DFT results

SCAN gives ordered Hf<sub>0.25</sub>Zr<sub>1.75</sub>N<sub>2</sub>O (Imm2) a calculated smallest direct gap of 2.065 eV. TPSSh gives Li2InAlS2TeSe (P1) a calculated smallest direct gap of 2.950 eV. r2SCAN predicts that LaSc<sub>3</sub>As<sub>4</sub>Se<sub>4</sub> (Pm) (biaxially strained by +2.25% in the (010) plane, cell otherwise fixed) has a calculated smallest direct gap of 0.711 eV. GW (G0W0 from r2SCAN) predicts that Li<sub>4</sub>Sr<sub>4</sub>Bi<sub>3</sub>Sb (I4mm) (+1.5% axial strain along [100] at fixed cross-section) has a calculated smallest direct gap of 1.508 eV. HISS+SOC gives C2H4N2Te2 (P21/c) a calculated smallest direct gap of 2.055 eV. HSE06 predicts that ZnLuAlSeTe<sub>3</sub> (P1) has a calculated smallest direct gap of 2.147 eV. PBEsol gives Ti4Ru6Bi2SbAs (Cm) (-1% biaxial strain in the (001) plane) a calculated smallest direct gap of 0.372 eV. HSE06 predicts that NaBe<sub>4</sub>As<sub>3</sub> (P4/mmm) has a calculated smallest direct gap of 1.604 eV and a m<sub>h</sub>* (harmonic average over directions) of 0.296 m_e.